crystal; symmetry; system; functional; remark; result
Au2InSb3; No. 44; -; DFT-PBEsol; doubtful: it includes the strain energy of another functional's geometry; ΔE_f 0.0 eV/atom
CsRbH2; P4/mmm; -; DFT-PBE; -; ΔE_f -0.2 eV/atom
ZnSn3O4; No. 25; +2% (001) biaxial strain; PBE+D3; -; atomic volume 18 Å^3/atom
MgP2TiSe6; No. 5; -; rev-vdW-DF2; not the ground state; "density of states at the Fermi level 0.578 states/eV per atom; spin polarisation in the vicinity of the Fermi level 64.70 %; maximum local spin moment 0.720 Bohr magnetons"
SnCd2SeTe2; P-3m1; -; DFT-PBEsol; -; mean density of states in a window of roughly ±0.2 eV centred on E_F 0.172 states/eV per atom
NbSiC2; P63mc; -; PET-OMAD-S (machine-learned potential); without LO-TO splitting; highest phonon wavenumber at q = 0 (without LO–TO splitting) 717 1/cm
marcasite-type ruthenium diantimonide; -; -2.4% (001) biaxial strain; DFT-PBE; without LO-TO splitting; highest phonon wavenumber at q = 0 (without LO–TO splitting) 260 1/cm
lead zirconate titanate 50/50; No. 25; +1.5% (010) biaxial strain; SCAN; -; calculated direct band gap 2.739 eV
GaIn3N3As; No. 38; -; DFT-PBEsol; -; atomic volume 17 Å^3/atom
KCuTiN2; P-4m2; -0.5% biaxial strain in the (001) plane; DFT (LDA); without LO-TO splitting; highest phonon wavenumber at q = 0 (without LO–TO splitting) 566 1/cm
hexagonal lanthanum sesquioxide; -; +0.8% (0001) biaxial strain; TPSS; doubtful; average electron effective mass 1.34 m_0
GeScInSe4; No. 119; +3% (001) biaxial strain; DFT-PBEsol; -; "mean density of states in a window of roughly ±0.2 eV centred on E_F 0.216 states/eV per atom; energy relative to the unstrained structure 17.50 meV per atom; mean in-plane stress (negative in compression) 3.768 GPa"
NbTiSi2; No. 123; -; PET-MAD-S 1.6 (machine-learned potential); -; lowest q = 0 optical phonon frequency ν_opt (minus sign if imaginary) -71.13 1/cm
AlGaInP3; No. 156; -; GFN1-xTB (tight binding); -; "VRH shear modulus G 32.91 GPa; Hill-averaged Young's modulus 85.47 GPa; single-crystal elastic constant C11 118.0 GPa; single-crystal elastic constant C12 47.51 GPa; single-crystal elastic constant C13 42.83 GPa; single-crystal elastic constant C33 134.4 GPa"
FeAgAsCl; No. 160; -; DFT-PBEsol; not the ground state; ΔE_f -0.1 eV/atom
Ti5C2N3; No. 139; -0.5% (110) biaxial strain; DFT-PBEsol; -; "length of lattice vector a 2.992 Å; unit cell dimension c 21.09 Å; theoretical density 5.371 g/cm^3; mean nearest-neighbour distance 2.103 Å; d_min(C–first shell) 2.097 Å; longest C–neighbour distance in the first coordination sphere 2.123 Å"